| crystal | system | theory | remark | out-of-plane IR intensity per cell [km/mol] |
|---|---|---|---|---|
| hydroxylated (101) face of α-cristobalite SiO2 with 4.9 OH nm⁻² present as single silanols | band of the rock of CH3 bonded to Si (the highest in wavenumber of 3 such; 3 modes per cell) at the reacting site before the step O-SiMe3* + SiH(NMe2)3 → O-SiH(NMe2)2* + SiMe3(NMe2) (earlier: SiMe3(NMe2) binds at O-H and loses NMe2 as HNMe2), 1.6 nm² supercell | r2SCAN+rVV10 | not checked against measurements | 36 |